Calculated properties

Task: estimate the r2SCAN + SOC result for NiCu (P-6m2, no. 187).
Answer: magnetic anisotropy constant -0.090 MJ/m³ and magnetic anisotropy energy -0.012 meV per magnetic atom